Computed values

With r2SCAN, we obtain for K₂Ru₃O₈ (#12) a c-axis electron effective mass of 2.9 m_e and a conduction-band effective mass along b of 8.1 m_e. With r2SCAN+U, we obtain for Ni(SO₄)₂ (#146) an electron effective mass in the ab plane of 3.1 m_e. Calculations on Cs₅PTe (#123) with r2SCAN+rVV10 yield an electron effective mass in the ab plane of 0.39 m_e and a c-axis electron effective mass of 0.36 m_e. With r2SCAN, we obtain for BiMgTaO₅ (#61) a c-axis electron effective mass of 0.71 m_e, a conduction-band effective mass along b of 1.2 m_e and an electron effective mass m_e* along the a direction of 1.5 m_e. Calculations on Rb₂MgH₄ (#62) with r2SCAN yield an electron effective mass m_e* along the a direction of 0.57 m_e, a conduction-band effective mass along b of 0.81 m_e and a c-axis electron effective mass of 1.4 m_e. With r2SCAN+U, we obtain for LiIn₂TiCl₆ (#2) a conduction-band effective mass at 7° from the c axis of 3.1 m_e and an electron m* at 10° relative to [111] of 5.1 m_e. With r2SCAN, we obtain for EuReN3 (C2/c) an electron m* at 2° relative to [101̄] of 1.4 m_e, a conduction-band effective mass along b of 2.2 m_e and an electron mass 26° off the ab-plane normal of 2.6 m_e. Calculations on Li₂CuNbS₄ (#31) with r2SCAN yield a c-axis electron effective mass of 1.3 m_e, an electron effective mass m_e* along the a direction of 2.1 m_e and a conduction-band effective mass along b of 5.1 m_e. With r2SCAN, we obtain for Ca₃P₁₄ (#14) an electron effective mass in a direction tilted 2 degrees from the a axis of 0.44 m_e, a conduction-band effective mass along b of 1.1 m_e and an electron mass 2° off the ab-plane normal of 2.3 m_e. With r2SCAN+rVV10, we obtain for Tl₃I₂Br (#71) an electron effective mass m_e* along the a direction of 0.32 m_e, a c-axis electron effective mass of 0.33 m_e and a conduction-band effective mass along b of 0.35 m_e. Calculations on AgCu₃O₄ (#84) with r2SCAN yield an electron effective mass in the ab plane of 6.9 m_e and a c-axis electron effective mass of 0.86 m_e. Calculations on Cs₅Ga₃Se₇ (#12) with r2SCAN+rVV10 yield an electron effective mass in a direction tilted 4 degrees from the a axis of 0.73 m_e, a conduction-band effective mass along b of 1.3 m_e and an electron mass 4° off the ab-plane normal of 1.7 m_e. Calculations on NiAlF5 (Immm) with r2SCAN+U yield an electron effective mass m_e* along the a direction of 18 m_e. Calculations on K₂NaIrO₄ (#82) with r2SCAN yield an electron effective mass in the ab plane of 1.0 m_e and a c-axis electron effective mass of 5.0 m_e. Calculations on BaLaZnNbO₆ (#1) with r2SCAN yield an electron m* at 3° relative to [101] of 1.3 m_e, an electron m* at 8° relative to [101̄] of 5.1 m_e and a conduction-band effective mass 7° off the ac-plane normal of 9.2 m_e. Calculations on Sr₂ScMoO₆ (#14) with r2SCAN+U yield a conduction-band effective mass along b of 0.58 m_e, an electron effective mass m_e* along the a direction of 0.62 m_e and an electron effective mass perpendicular to the ab plane of 28 m_e. Calculations on K₃Cd₂Cl₇ (#139) with r2SCAN+rVV10 yield an electron effective mass in the ab plane of 0.36 m_e and a c-axis electron effective mass of 1.9 m_e. With r2SCAN+U, we obtain for Ag₂Mn₃(P₂O₇)₂ (#2) an electron effective mass at 17° from the b axis of 0.59 m_e, a CB effective mass m_e* at 18° from the a* direction of 0.63 m_e and an electron effective mass perpendicular to the ab plane of 6.7 m_e. With r2SCAN, we obtain for Na₃LiP₂O₇ (#20) a c-axis electron effective mass of 0.50 m_e, an electron effective mass m_e* along the a direction of 0.51 m_e and a conduction-band effective mass along b of 0.56 m_e. With r2SCAN, we obtain for Li₃RuCl₈ (#21) an electron effective mass m_e* along the a direction of 2.8 m_e, a conduction-band effective mass along b of 10 m_e and a c-axis electron effective mass of 38 m_e. With r2SCAN+rVV10, we obtain for C₄H₃N₅ (#14) a CB effective mass m_e* at 28° from the a* direction of 3.0 m_e, an electron m* at 3° relative to [101̄] of 14 m_e and a conduction-band effective mass along b of 15 m_e. With r2SCAN, we obtain for Li₃Mg₂SbS₆ (#12) a CB effective mass m_e* at 3° from the a* direction of 0.69 m_e, a conduction-band effective mass along b of 0.82 m_e and a conduction-band effective mass at 3° from the c axis of 1.4 m_e. Calculations on C11H15FN2O5 (C2) with r2SCAN+rVV10 yield a conduction-band effective mass along b of 5.4 m_e and an electron mass 17° off the ab-plane normal of 23 m_e. Calculations on CaPb2P2 (P63/mmc) with r2SCAN+rVV10 yield an electron effective mass in the ab plane of 0.26 m_e and a c-axis electron effective mass of 0.33 m_e.